{"formula": "Y8Ru", "sg": "P-62m", "xc": "SCAN+rVV10", "mean density of states in a window of roughly ±0.4 eV centred on EF [states/eV per atom]": 1.244}
{"formula": "Hf5ZrV2N8", "sg": "P4mm", "xc": "MGGAC", "mean density of states in a window of roughly ±0.4 eV centred on EF [states/eV per atom]": 0.478}